When the etch step O3(g) → O (on 3 Ru) + O2 (on 3 Ru) (O3 breaking its O-O bond) on clean (0001) surface of ruthenium (1.01 nm² surface cell) is calculated with r²SCAN+rVV10 (remark: not checked against measurements), the reaction energy from the separated reactants to the product is -7.19 eV.

When an O atom (bonded to 3 Ga; to 2 Ga without the defect; 2.41 Å from the defect) at interstitial H (charge -1; as H on metal; nearest metals Ga at 1.6 Å, Ga at 2.0 Å, Ga at 2.7 Å, Ga at 2.8 Å and Ga at 3.2 Å) in amorphous Ga2O3 is calculated with LAK on r²SCAN geometries (remark: such values missed their lab check; a learned potential made the glass; usually not the lowest form at this charge), the ¹⁷O quadrupole coupling constant (C_Q) is -3.72 MHz.